Simulation summary

amorphous InGaZnO4, Ga atom (bonded to 5 O; 3.50 Å from the defect) at interstitial H (charge -1; as H on metal; nearest metals In at 1.8 Å, Zn at 2.0 Å, Ga at 2.9 Å, Ga at 3.0 Å and Ga at 3.2 Å) | r2SCAN (remark: such values missed their lab check; a learned potential made the glass; usually not the lowest form at this charge; includes a lasting rearrangement of the glass) | quadrupole coupling C_Q of ⁷¹Ga 22.8 MHz | field-gradient asymmetry η 0.57